DFT results

| formula | space group | system | theory | remark | residual resistivity per atomic percent in the dilute limit [μΩ cm per at.%] |
|---|---|---|---|---|---|
| NiSi$_{2}$ (nickel disilicide) | Fm$\bar{3}$m, cubic | Cu atom occupying a Ni lattice site (Cu$_{Ni}$) | LAK + defect scattering theory | not checked against measurements; the real crystal may never be dilute in its defects | 1.39 |
| RuAl (ruthenium monoaluminide) | Pm$\bar{3}$m, cubic | Ag atom occupying an Al lattice site (Ag$_{Al}$) | RPBE + defect scattering theory | not checked against measurements | 6.93 |